DFT results

tetragonal P42/nmc HfO2 with Al substituting 6.25% of the cation sites and charge-compensating vacancies on 1.56% of the O sites (epitaxially strained to the (111) plane of the polar phase at -2% biaxial strain, in its own lowest-energy orientation, single Hf30Al2O63 SQS) was studied in HSE06 on r²SCAN+rVV10 geometries (remark: the same calculation in r2SCAN+rVV10 missed its lab check; the polar phase is strongly distorted; the tetragonal cell is distorted, and is tetragonal only on average), where its total energy difference with respect to the Pca2_1 ferroelectric film equals -0.8 meV per formula unit.